First-principles data

[r2SCAN] Pd17La7P12 (C2/m): occupation n_3p per P atom = 3.6, mean energy of the filled phosphorus 3p states measured from the Fermi level = -4.02 eV
[r2SCAN] In2NiGd (Cmcm): occupation n_5d per Gd atom = 2.2, mean energy of the filled gadolinium 5d states measured from the Fermi level = -2.35 eV, occupation n_4f per Gd atom = 7.0, mean energy of the filled gadolinium 4f states measured from the Fermi level = -5.63 eV, occupation n_3d per Ni atom = 8.9, mean energy of the filled nickel 3d states measured from the Fermi level = -1.77 eV
[r2SCAN] In5Ga7 (P1): occupation n_5s per In atom = 1.2, mean energy of the filled indium 5s states measured from the Fermi level = -4.71 eV, occupation n_5p per In atom = 1.6, mean energy of the filled indium 5p states measured from the Fermi level = -3.64 eV, occupation n_4s per Ga atom = 1.2, mean energy of the filled gallium 4s states measured from the Fermi level = -5.83 eV
[r2SCAN+rVV10] Rb3K2TlBr6 (C2/m): occupation n_4p per Rb atom = 6.0, centre of gravity of the occupied Rb 4p states with respect to the top of the valence band = -9.41 eV, occupation n_3p per K atom = 6.0, centre of gravity of the occupied K 3p states with respect to the top of the valence band = -12.09 eV, occupation n_6s per Tl atom = 2.0, centre of gravity of the occupied Tl 6s states with respect to the top of the valence band = -3.18 eV